- BaSiSe3 in C2/m: PET-OMAD-S (machine-learned potential) (remark: without LO-TO splitting) highest optical phonon frequency at Γ 459 1/cm
- CoAl3 in P42/mnm: PET-OMat-S (machine-learned potential) wavenumber of the lowest-lying optical phonon at the Brillouin zone centre (negative if imaginary) 79.58 1/cm